Simulation summary

compound & space group & case & theory & remark & bulk defect level (+1/0) above E$_v$ [eV] \\
\hline
silicon & Fd$\bar{3}$m, No. 227 & Mo on an interstitial site at the 90° Lomer dislocation, Burgers vector 1/2⟨110⟩, line along ⟨110⟩, glide plane (001), core structure: 5/7 ring, one defect per 15.4 Å of line & r2SCAN & not checked against measurements; the crystal between the cell's cores is strongly sheared & 0.08 \\